Calculated properties

Within HSE03, orthorhombic Mo-Co-Ir compound Mo2Co5Ir [Amm2] is found to have a density of states within about 0.2 eV of the Fermi energy of 0.524 states/eV per atom, a spin polarization near the Fermi level of 13.09 % and a maximum local spin moment of 1.735 μB.
Within MACE-MPA-0 (machine-learned potential), trigonal ScHf3C2Se2 [P3m1] is found to have a bulk modulus K of 157 GPa.
Fe3Pt5CoNi [Pm] was studied in r2SCAN meta-GGA, where its net magnetic moment μ equals 1.45 μB per atom.
Within AM05, cubic Hf-Fe-Rh-Tl compound HfFeRhTl [F-43m] is found to have a density of states within about 0.2 eV of the Fermi energy of 0.312 states/eV per atom and a mean Fermi velocity ⟨vF⟩ of 2.725 10⁵ m/s.
tetragonal uranium copper silicide UCu2Si2 [I4/mmm] was studied in GGA-PBEsol, where its enthalpy of formation equals -0.30 eV atom⁻¹.
triclinic zirconium titanium boride ZrTi3B2 [P-1] (under biaxial strain of -1.5% in the (100) plane) was studied in GGA-PBEsol, where its density of states within about 0.4 eV of the Fermi energy equals 0.753 states/eV per atom, its energy relative to the unstrained structure equals 6.447 meV per atom and its mean in-plane stress σ∥ (positive = tensile) equals -5.153 GPa.
orthorhombic Sn4CSi3 [Amm2] (+1% (001) biaxial strain, out-of-plane dimension fixed) was studied in PET-MAD-S 1.6 (machine-learned potential), where its energy relative to the unstrained structure equals 2.150 meV per atom and its mean in-plane stress σ∥ (positive = tensile) equals 1.389 GPa.
rhombohedral hafnium molybdenum nitride Hf3MoN3 [R3m] was studied in r2SCAN meta-GGA, where its density of states within about 0.2 eV of the Fermi energy equals 0.659 states/eV per atom.